Calculated properties

compound; space group; case; functional; remark; result
Al6N4PSb; Cm; neutral Al vacancy defect (site 1 of 6), 24-atom host supercell; HSE12s+SOC; -; near-Fermi-level density of states (DOS, window half-width ≈ 0.4 eV) 0.042 states/eV per atom
Sc4PdGa3; Pmm2; neutral C interstitial, 32-atom cell; DFT (PBEsol); -; near-Fermi-level density of states (DOS, window half-width ≈ 0.4 eV) 0.710 states/eV per atom
Ba2PdCuAl6; R-3m; neutral Cu vacancy, 40-atom cell; DFT (PBEsol); -; near-Fermi-level density of states (DOS, window half-width ≈ 0.4 eV) 0.352 states/eV per atom
TiSnPt2Se8; P-1; Sb-on-Se substitution (site 4 of 4), substitution level 1/16; rVV10; -; near-Fermi-level density of states (DOS, window half-width ≈ 0.4 eV) 0.340 states/eV per atom
anti-rutile Ti2N; -; Cd-on-Ti substitution, substitution level 1/16; HSE06 hybrid DFT; -; near-Fermi-level density of states (DOS, window half-width ≈ 0.4 eV) 0.391 states/eV per atom
Ta2Ru; P-3m1; -; HSE06 hybrid DFT; -; near-Fermi-level density of states (DOS, window half-width ≈ 0.4 eV) 0.279 states/eV per atom
Ca4Zr3TaN8; R-3m; P-on-N substitution (next to 3 Ca and 3 Zr), substitution level 1/16; r2SCAN+D3(BJ); -; near-Fermi-level density of states (DOS, window half-width ≈ 0.4 eV) 0.137 states/eV per atom
ScCo4Al8; I4/mmm; -; TM; -; near-Fermi-level density of states (DOS, window half-width ≈ 0.4 eV) 0.682 states/eV per atom
Au12CuIn3; Amm2; neutral Au vacancy defect (site 5 of 7), 32-atom host supercell; r2SCAN+SOC; -; near-Fermi-level density of states (DOS, window half-width ≈ 0.4 eV) 0.320 states/eV per atom
Mo2Ir3Rh3; P-6m2; Pt-on-Ir substitution, substitution level 1/9; rMS-RPBEl; -; near-Fermi-level density of states (DOS, window half-width ≈ 0.4 eV) 0.745 states/eV per atom
MgGa2Al2; I4/mmm; neutral Mg on the Al site, 45-atom host supercell; HSE06 hybrid DFT; doubtful; near-Fermi-level density of states (DOS, window half-width ≈ 0.4 eV) 0.236 states/eV per atom
ZrSnTe4; Imma; neutral Sn vacancy defect, 24-atom host supercell; HSE06 hybrid DFT; -; near-Fermi-level density of states (DOS, window half-width ≈ 0.4 eV) 0.507 states/eV per atom
Ba2Cu4GeSb3; C222; Bi substituting for Sb (4-fold site), 1 in 9; MS-B86bl; -; near-Fermi-level density of states (DOS, window half-width ≈ 0.4 eV) 0.348 states/eV per atom
CaMg2ZnN; P4/mmm; -; HSE06 hybrid DFT; -; "near-Fermi-level density of states (DOS, window half-width ≈ 0.4 eV) 0.371 states/eV per atom; Voigt–Reuss–Hill shear modulus 40.81 GPa; Young's modulus E in the Hill approximation 100.7 GPa; highest zone-center phonon frequency of the computed cell 425.1 cm-1; ν (Hill average) 0.234; longitudinal wave velocity of the polycrystalline aggregate 6.180 km/s"
Ru4SeCl9Br2; Pmm2; far pair; rVV10; -; "near-Fermi-level density of states (DOS, window half-width ≈ 0.4 eV) 0.701 states/eV per atom; pair association energy (negative favors association) 0.073 eV"
ScPdSi; Pnma; -; DFT (PBEsol); -; near-Fermi-level density of states (DOS, window half-width ≈ 0.4 eV) 0.635 states/eV per atom
Ba4LaO5; I4; F substituting for O (next to 5 Ba and 1 La), 1 in 15; r2SCAN meta-GGA; -; near-Fermi-level density of states (DOS, window half-width ≈ 0.4 eV) 0.246 states/eV per atom
CaRh3Sn2; P6mm; neutral Ca vacancy defect, 36-atom host supercell; r2SCAN+SOC; -; near-Fermi-level density of states (DOS, window half-width ≈ 0.4 eV) 0.537 states/eV per atom
AgInGa5; P4/mmm; -; optB88-vdW; -; near-Fermi-level density of states (DOS, window half-width ≈ 0.4 eV) 0.391 states/eV per atom
PdNiGe; P4/nmm; Ga-on-Ni substitution, substitution level 1/8; N12; -; near-Fermi-level density of states (DOS, window half-width ≈ 0.4 eV) 0.425 states/eV per atom
BaZnGa; Pnma; neutral Ga vacancy, 24-atom cell; DFT (PBEsol); -; near-Fermi-level density of states (DOS, window half-width ≈ 0.4 eV) 0.589 states/eV per atom
Bi2Pd; Pa-3; Pb-on-Bi substitution, substitution level 1/16; SCAN; -; near-Fermi-level density of states (DOS, window half-width ≈ 0.4 eV) 0.464 states/eV per atom
RuPt2CuAl2; P-4m2; -; EV93; -; near-Fermi-level density of states (DOS, window half-width ≈ 0.4 eV) 0.705 states/eV per atom
gupeiite (Fe3Si); -; Ta-on-Fe substitution (next to 4 Fe and 4 Si), substitution level 1/24; BEEF-vdW; -; "near-Fermi-level density of states (DOS, window half-width ≈ 0.4 eV) 0.816 states/eV per atom; spin polarization near the Fermi level -8.86 %; total magnetic moment per cell 40.36 Bohr magnetons; largest atomic spin magnetic moment 2.541 Bohr magnetons"